Simulation summary

r2SCAN meta-GGA gives Mg2Si2AsP3 (C2) a calculated bandgap of 1.6 eV.